Within PBEsol+D3(BJ), tetragonal Li$_{5}$PTe (P4/mmm) is found to have a m$_{e}$* of 0.42 m_e. Within HSE06, Mg4GeSe4S (Cm) is found to have a m$_{e}$* of 0.14 m_e.